Crystal  Case  Method  Remark  Estimated outward kinetic energy of the ejected AlF2 after a recoil of 21.05 eV [eV]  Estimated outward kinetic energy of the ejected AlF after a recoil of 23.88 eV [eV]
amorphous Al2O3 with fluorine, reconstructed  recoil ejection of AlF from the surface, kick along the outward normal to the group AlF as a whole with ligands that it shared with its neighbours, which has 4 Al-O, 1 Al-F and 1 F-Al bonds to the surface and whose Al lies 2.99 Å below the highest atom, 1.11 nm² cell at 0 K  r2SCAN molecular dynamics  not checked against measurements; a learned potential made the glass  2.32  4.85